First-principles data

HfO2, recoiling O atom, monoclinic baddeleyite structure, axes a < b < c, β = 99°, bonded to 4 Hf, 192-atom cell at 0 K, kicked about 3° off the line of one of its bonds, away from that neighbour, 43° from pointing at a bonded neighbour, 129° from the c axis, on a line that passes 0.9 Å from the O atom 3.7 Å ahead by r²SCAN molecular dynamics (remark: not checked against measurements) => stored energy of the relaxed damage for a recoil energy of 35.7 eV 5.39 eV
bond cleavage in adsorbed MoOI yielding MoI* + O* on the Mo/Si termination of tetragonal MoSi2(110) by harmonic transition-state theory on r²SCAN+rVV10//rev-vdW-DF2 (remark: the same calculation in rev-vdW-DF2 missed its lab check on barriers; the saddle has no imaginary mode on a rigid slab) => log10 k_fwd (s⁻¹) at 200 °C -0.7, log10 k_fwd (s⁻¹) at 300 °C 1.6, log10 k_fwd (s⁻¹) at 400 °C 3.3, log10 of the reverse rate coefficient in s⁻¹ per surface site at 300 °C, for unit coverages of the reacting species 8.5